Crystal	Space group	Method	Result
Ir3Zn8	C2/m	DFT (r2SCAN)	elastic stiffness constant C44 119 GPa; elastic stiffness constant C55 65.6 GPa; elastic stiffness constant C66 104 GPa; elastic stiffness constant C15 35.6 GPa; elastic stiffness constant C25 -10.5 GPa; elastic stiffness constant C35 -26.4 GPa
MnTiGe	P-62m, hexagonal	DFT (r2SCAN)	elastic stiffness constant C11 211 GPa; elastic stiffness constant C12 52.1 GPa; elastic stiffness constant C13 83.0 GPa; elastic stiffness constant C33 171 GPa; elastic stiffness constant C44 94.0 GPa
LaY4Ag5	P4/mmm	DFT (r2SCAN)	elastic stiffness constant C11 95.6 GPa; elastic stiffness constant C12 53.2 GPa; elastic stiffness constant C13 53.8 GPa; elastic stiffness constant C33 102 GPa; elastic stiffness constant C44 30.5 GPa; elastic stiffness constant C66 34.3 GPa
MgCaSrAsP	Cmc21, orthorhombic	r²SCAN+rVV10	elastic stiffness constant C44 30.3 GPa; elastic stiffness constant C55 41.3 GPa; elastic stiffness constant C66 45.8 GPa
AlRhTm	Pnma, orthorhombic	DFT (r2SCAN)	elastic stiffness constant C11 165 GPa; elastic stiffness constant C12 110 GPa; elastic stiffness constant C13 77.5 GPa; elastic stiffness constant C22 151 GPa; elastic stiffness constant C23 113 GPa; elastic stiffness constant C33 182 GPa
C14H24Cl2N4O10	P-1, triclinic	r²SCAN+rVV10	elastic stiffness constant C44 3.9 GPa; elastic stiffness constant C55 4.3 GPa; elastic stiffness constant C66 5.7 GPa; elastic stiffness constant C14 -0.5 GPa; elastic stiffness constant C15 1.0 GPa; elastic stiffness constant C16 -0.2 GPa
VTi5C3	C2/m, monoclinic	DFT (r2SCAN)	elastic stiffness constant C11 374 GPa; elastic stiffness constant C12 96.0 GPa; elastic stiffness constant C13 149 GPa; elastic stiffness constant C22 399 GPa; elastic stiffness constant C23 95.5 GPa; elastic stiffness constant C33 374 GPa
Ni2Mg3La4	P2/m, monoclinic	DFT (r2SCAN)	elastic stiffness constant C11 51.6 GPa; elastic stiffness constant C12 35.8 GPa; elastic stiffness constant C13 30.4 GPa; elastic stiffness constant C22 53.2 GPa; elastic stiffness constant C23 29.4 GPa; elastic stiffness constant C33 44.2 GPa
In6Ba5	P-6m2, hexagonal	DFT (r2SCAN)	elastic stiffness constant C11 48.0 GPa; elastic stiffness constant C12 16.2 GPa; elastic stiffness constant C13 14.5 GPa; elastic stiffness constant C33 56.9 GPa; elastic stiffness constant C44 10.3 GPa
ordered Sr0.5Ca0.5Pd	Amm2, orthorhombic	DFT (r2SCAN)	elastic stiffness constant C11 71.1 GPa; elastic stiffness constant C12 36.2 GPa; elastic stiffness constant C13 40.9 GPa; elastic stiffness constant C22 64.3 GPa; elastic stiffness constant C23 30.9 GPa; elastic stiffness constant C33 71.1 GPa
RuCaGe2	P21/m, monoclinic	DFT (r2SCAN)	elastic stiffness constant C46 -6.2 GPa
Zn3ZrSc2	P4/mmm, tetragonal	DFT (r2SCAN)	elastic stiffness constant C11 125 GPa; elastic stiffness constant C12 74.5 GPa; elastic stiffness constant C13 73.6 GPa; elastic stiffness constant C33 129 GPa; elastic stiffness constant C44 78.3 GPa; elastic stiffness constant C66 73.7 GPa